First-principles data

monoclinic Ga2O3, Si_Ga–N_O complex; DFT-HSE06; binding energy Eb (positive if bound) for N_O^+ + Si_Ga^+ → (N_O-Si_Ga)^2+ -0.76 eV; binding energy Eb (positive if bound) for N_O^0 + Si_Ga^+ → (N_O-Si_Ga)^+ -0.10 eV; binding energy Eb (positive if bound) for N_O^- + Si_Ga^+ → (N_O-Si_Ga)^0 0.47 eV
tetragonal SrHfO3 [No. 140], (001) surface, SrO termination above HfO2, from the bulk band edges; DFT-r2SCAN; ionization potential 4.43 eV
SrAu2O4 [No. 88], O_i, chemical potentials set by the host's decomposition products; r²SCAN with HSE06 band edges (remark: further charges may be stable); defect formation enthalpy with the Fermi energy at midgap 2.46 eV
SrAs2O4 [C2]; r²SCAN+rVV10; electron affinity of an isolated layer 1.89 eV; monolayer thickness t (top to bottom atomic plane) 5.53 Å; monolayer strain on release from the crystal 0.2 %; centre-to-centre layer separation in the crystal 8.77 Å; closest atomic contact between neighboring layers 3.53 Å
BaMg2(PO4)2 [No. 148], (01-15) surface, O termination above O; DFT-r2SCAN; calculated surface gap 4.97 eV
Zr5Si2Te [No. 140], (101) surface, Si termination above Zr; DFT-r2SCAN; WF 3.80 eV
double perovskite Ba2ScTaO6 [Fm-3m], K on Ba's site, in the growth that favours it most; r²SCAN with HSE06 band edges (remark: further charges may be stable); defect formation enthalpy with the Fermi energy at midgap -0.55 eV
CsSbPo2 [P21/c], Mg on Sb's site, in the growth that favours it most; r²SCAN+rVV10 with HSE06 band edges; formation energy E_f of the defect with charge +1 for a Fermi level at the top of the valence band 0.38 eV; formation energy E_f of the defect with charge -1 for a Fermi level at the top of the valence band 1.10 eV